At the r2SCAN meta-GGA level, La6NiRhIn2 (P-1, no. 2) shows a bulk modulus of 45 GPa.